[r2SCAN molecular dynamics] initially bare amorphous HfO2, with O replaced by 2 F at 7.5 per nm², recoil ejection of HfF from the surface, single trajectory, 15.19 eV kick to the whole HfF group along the outward normal (1 Hf-O and 5 Hf-F surface bonds, Hf 2.21 Å below the topmost atom), 1.19 nm² cell at 0 K, fragment taken as the kicked atoms with the ligands they carried, less any lost on the way (remark: may be off, as the trajectory didn't conserve energy well; a learned potential made the glass): F_restore on the departing fragment, t = 142.19 fs = -1.12 eV/Å, F_restore on the departing fragment, t = 166.19 fs = -1.07 eV/Å, F_restore on the departing fragment, t = 190.19 fs = -0.03 eV/Å, F_restore on the departing fragment, t = 214.19 fs = 3.89 eV/Å, F_restore on the departing fragment, t = 241.14 fs = 1.45 eV/Å